Simulation summary

Calculations on a two-dimensional (2D) nanosheet of orthorhombic HgNO3I (space group Pnma, orthorhombic) (2L) with rVV10 yield a VBM depth below vacuum of 6.57 eV. Calculations on a (001)-oriented monoclinic KAlS2 surface (space group C2/c, monoclinic) (5.1-Å-thick slab) with GGA-PBEsol (remark: doubtful: the cells may differ in a second way, such as a distortion that only some of them made, so their differences needn't come from the stated change) yield a VBM depth below vacuum of 5.12 eV.